Simulation summary

At the DFT (PBEsol) level, AlZr3Ti2 (P4/mmm) shows a bulk modulus B of 105 GPa.

At the DFT (PBEsol) level, trigonal Cd4Bi (P-3m1, trigonal) (remark: without LO-TO splitting) shows a top zone-centre optical mode of 139 1/cm.

At the DFT (PBEsol) level, NaLiZrF6 (P312) shows an average ε∞ of 2.230, an orientationally averaged refractive index in the long-wavelength limit of 1.493 and a signed birefringence (nε − nω) of 0.011.

According to PET-MAD-S 1.6 (machine-learned potential), In6AlAsSb6 (Imm2) has a bulk modulus B of 46 GPa.

According to HSE06 hybrid DFT, tetragonal InSn (P4/mmm, tetragonal) (remark: without LO-TO splitting) has a top zone-centre optical mode of 80 1/cm.

According to r2SCAN meta-GGA, rhombohedral Nb2Cr3Mo (R-3m, rhombohedral) (+0.5% biaxial strain in the (0001) plane) has an a-axis lattice constant of 4.985 Å, a unit cell dimension c of 12.28 Å, a mass density of 8.251 g/cm^3, a mean distance to the closest neighbouring atom of 2.635 Å, a shortest Nb–X distance (X in the first shell) of 2.914 Å and a longest Nb bond length in the first coordination shell of 3.072 Å.

At the MACE-MPA-0 (machine-learned potential) level, monoclinic calcium indate (P21/m, monoclinic) shows a Debye temperature (elastic) of 364.6 K.

According to DFT (PBEsol), Sc3Ru2Zn (P4/mmm) has a bulk resistivity × MFP, basal plane of 8.652 10⁻¹⁶ Ω m², a ρλ along the c-axis of 9.606 10⁻¹⁶ Ω m², a Poisson's ratio (Voigt–Reuss–Hill average) of 0.313, a polycrystalline longitudinal elastic wave velocity vl of 5.270 km/s, a transverse wave speed cT in a polycrystalline solid of 2.748 km/s and a Debye temperature (elastic) of 358.6 K.

According to r2SCAN meta-GGA, TiAl3-type TaPt3 (remark: without LO-TO splitting) has a top zone-centre optical mode of 169 1/cm.

According to DFT (PBEsol), tetragonal V5Pd (P4/mmm, tetragonal) (on the lattice of Ti5Pd) (remark: without LO-TO splitting) has a top zone-centre optical mode of 254 1/cm.

At the MACE-MPA-0 (machine-learned potential) level, orthorhombic Sc4BSe3 (Cmmm, orthorhombic) shows an average volume per atom of 19.0 Å^3/atom.

According to SCAN, CaPdRuSiGe (C2221) has a N(E) within ~0.4 eV of EF of 0.356 states/eV per atom and an E_mix (ref. CaPdRuGe2 and CaPdRuSi2, both I-4m2) of -2.818 meV per atom.

At the r2SCAN meta-GGA level, rhombohedral NaZr2BiTe2 (R-3m, rhombohedral) (at 1.5 GPa) shows an a-axis lattice constant of 4.177 Å, a unit cell dimension c of 32.52 Å, a mass density of 6.788 g/cm^3, a mean distance to the closest neighbouring atom of 2.977 Å, a shortest Na–X distance (X in the first shell) of 3.157 Å and a longest Na bond length in the first coordination shell of 3.157 Å.

At the rVV10 level, Sn3TeSe5 (R3) (-0.75% biaxial strain in the (0001) plane) (remark: without LO-TO splitting) shows a top zone-centre optical mode of 214 1/cm.

According to EV93, rhombohedral ordered Ge0.5Si0.5C (R3m, rhombohedral) (at 10 GPa) has a calculated energy band gap of 0.44 eV.

According to SevenNet-l3i5 (machine-learned potential), tetragonal Ba2AgAsO6 (I4/m, tetragonal) (remark: doubtful: it relaxed to a cell whose proportions differ from the given one's by over 8%; without LO-TO splitting) has a top zone-centre optical mode of 592 1/cm.

According to MACE-MPA-0 (machine-learned potential), orthorhombic Cs2Ag2TiTe4 (C222, orthorhombic) has a polycrystalline shear modulus in the Voigt-Reuss-Hill approximation of 8.03 GPa, a Young's modulus (Voigt–Reuss–Hill average) of 20.27 GPa, a Poisson's ratio (Voigt–Reuss–Hill average) of 0.262, a polycrystalline longitudinal elastic wave velocity vl of 2.206 km/s, a transverse wave speed cT in a polycrystalline solid of 1.253 km/s and a Debye temperature (elastic) of 123.9 K.

According to DFT (PBEsol), monoclinic MgGeP2O8 (C2/m, monoclinic) has an orientationally averaged refractive index in the long-wavelength limit of 1.758.

According to DFT (PBEsol), monoclinic Ta2WCN2 (Pm, monoclinic) (on the lattice of Ta2NbCN2) has a N(E) within ~0.2 eV of EF of 0.153 states/eV per atom, a direction-averaged Drude plasma frequency of 3.232 eV and an orientation-averaged ρλ product of 29.59 10⁻¹⁶ Ω m².

At the DFT (PBEsol) level, trigonal NaSrInF6 (P312, trigonal) (at 2.5 GPa) shows a lowest q = 0 optical phonon frequency ν_opt (minus sign if imaginary) of 48.67 1/cm, an average ε∞ of 2.154, an orientationally averaged refractive index in the long-wavelength limit of 1.468 and a signed birefringence (nε − nω) of -0.011.

At the r2SCAN meta-GGA level, triclinic In2LuAlSe2S4 (P1, triclinic) shows a mh* (harmonic average over directions) of 0.922 m_0, a maximum phonon frequency at Γ (simulation cell) of 334.7 1/cm and an E_mix (ref. In2LuAlS6 and In2LuAlSe6, both R3) of 8.714 meV per atom.

At the HISS level, orthorhombic GaIn4P2As3 (Imm2, orthorhombic) (+2% biaxial strain in the (001) plane) shows an average volume per atom of 26.1 Å^3/atom.

At the MS-B86bl level, orthorhombic NbGa (Cmmm, orthorhombic) shows an average volume per atom of 16.4 Å^3/atom.

According to PET-OMat-S (machine-learned potential), triclinic RbMgAsBr5Cl (P1, triclinic) has a polycrystalline shear modulus in the Voigt-Reuss-Hill approximation of 6.23 GPa, a Young's modulus (Voigt–Reuss–Hill average) of 16.26 GPa, a maximum phonon frequency at Γ (simulation cell) of 270.6 1/cm, an E_mix (ref. RbMgAsCl6 and RbMgAsBr6, both P312) of -0.266 meV per atom, a Poisson's ratio (Voigt–Reuss–Hill average) of 0.304 and a polycrystalline longitudinal elastic wave velocity vl of 2.625 km/s.

At the DFT-LDA level, orthorhombic niobium diantimonide (Immm, orthorhombic) (remark: doubtful: it includes the strain energy of another functional's geometry) shows a formation energy of 0.39 eV/atom.

At the PET-OMat-S (machine-learned potential) level, tetragonal Ca2IrAgC (P4/mmm, tetragonal) shows a formation energy of -0.32 eV/atom.

At the Stillinger-Weber (force field) level, rhombohedral HgCd3S3Te (R3m, rhombohedral) shows an average volume per atom of 26.8 Å^3/atom.

According to DFT (PBEsol), monoclinic Sr2CaSnTeSe3 (Pm, monoclinic) has an average volume per atom of 29.4 Å^3/atom.

According to DFT (PBEsol), trigonal Zr5MoN6 (P-3m1, trigonal) has a lowest q = 0 optical phonon frequency ν_opt (minus sign if imaginary) of 97.04 1/cm.

According to MS-B86bl, L12 Co3Pt has a formation energy of -0.14 eV/atom.

According to r2SCAN meta-GGA, BaPb2MgO (P4/mmm) has a formation energy of -0.76 eV/atom.

According to DFT (PBEsol), Sr2Ni2Si5Ge (Amm2) (at 4 GPa) has a lowest q = 0 optical phonon frequency ν_opt (minus sign if imaginary) of 114.1 1/cm.